## zinc oxide (ZnO), Ag_Zn-Ga_Zn pair, charge +1, spin 1/2, about C1 symmetry, nucleus: Zn with 4 O at 1.96 to 1.99 Å, 3.07 Å from the atom with the most spin
DD-PBE0 on HSE06 geometries results
quadrupole coupling constant of ⁶⁷Zn: -6.85 MHz
Voronoi spin population of the atom: 0.005 electrons

## IGZO (InGaZnO₄) (P2/m, #10), Li_Zn-Li_Zn pair, Ga and Zn ordered in rows, charge -1, spin 1/2, about Cs symmetry, nucleus: Zn with 4 O at 1.96 to 2.03 Å, 4.11 Å from the atom with the most spin, mean of 2 alike
r²SCAN on HSE06 geometries results
quadrupole coupling constant of ⁶⁷Zn: -7.75 MHz
Voronoi spin population of the atom: 0.002 electrons